Computed values

Crystal; Symmetry; Method; VB1–VB2 splitting [eV]
CeTa4O12; I4/mmm; r2SCAN; 0.20
Fr5NpO6; C2/m, No. 12; r2SCAN+rVV10; 0.02
SmTbBr3; C2/m, No. 12; r2SCAN+rVV10; 0.16
Rb2BaTa2O7; I4/mmm, No. 139; r2SCAN; 0.00
Ca2[B3O3(OH)6](OH)·3H2O; P-1; r2SCAN; 0.00
C20H14N4; P-1; r2SCAN+rVV10; 0.38
AuSnAsTe3; P21/m; r2SCAN+rVV10; 0.13
Na2Th(PO4)2; C2/c, No. 15; r2SCAN; 0.00
SrTiF6·2H2O; P21/c, No. 14; r2SCAN; 0.00
CsBiSeS; R3m, No. 160; r2SCAN+rVV10; 0.62
SrPdO2; Cmcm, No. 63; r2SCAN; 0.71
CsThSe2Cl; P21/m, No. 11; r2SCAN+rVV10; 0.10
LaScS3; Pnma, No. 62; r2SCAN; 0.08
NH4SbCl6; C2/c, No. 15; r2SCAN+rVV10; 0.00
BaMg2Cl6; P-31m; r2SCAN+rVV10; 0.00
CsKNi(CN)4; C2/c, No. 15; r2SCAN; 0.01